Pd4ZrCa3(110) surface (P4/mmm, No. 123), 7.2 Å thin film; r2SCAN; specific surface energy 0.9 J m⁻²
Ga3NiLa(100) surface (I-4m2, No. 119), 8.4 Å thin film; HSE06 (remark: doubtful: it includes the strain energy of another functional's geometry); specific surface energy 1.1 J m⁻²